First-principles data

SCAN gives Cs2SnSe3 (Cmcm) (remark: doubtful: it includes the strain energy of another functional's geometry) a ΔEf of -1.01 eV per atom.
PET-MAD-S 1.6 (machine-learned potential) predicts that InSc2Se (No. 166) has a bulk modulus K of 73 GPa.
DFT-PBEsol gives CaMgCd2Se4 (No. 10) (remark: without LO-TO splitting) an ω_max(Γ) of 234 cm⁻¹.
DFT-PBEsol gives Mg5SSe4 (No. 71) a bulk modulus K of 67 GPa.
HSE06+BSE gives fluorite calcium fluoride a binding energy of the first direct exciton of 1.223 eV and an index of refraction n at a wavelength of 589 nm accounting for electron-hole attraction of 1.532. Experiment gives CaF2 (Fm-3m) an exciton binding energy of 1 eV (single crystal, from exciton peak to conduction band bottom, spectra accuracy about 0.6 eV, X-ray emission/quantum yield spectra) and a refractive index of 1.43 (typical value).
DFT-PBEsol gives W2SiGe (No. 47) (cell parameters taken from Ti2SiGe) a wavenumber of the lowest-lying optical phonon at the Brillouin zone centre (negative if imaginary) of -76.05 cm⁻¹.
DFT (LDA) gives K2SeO3 (No. 164) a conduction-band effective mass of 1.33 mₑ.
DFT-HSE06 gives AgAuCaBa (No. 216) a ΔEf of -0.41 eV per atom.